DFT results

Fd3̄m Ti₂C(110)/Fm3̄m CaO(100) interface / r²SCAN+rVV10 / shortest distance across: 1.99 Å / interface dipole: 2.24 eV
YSe on BeTe(110) / r2SCAN / interface energy: -0.51 J/m²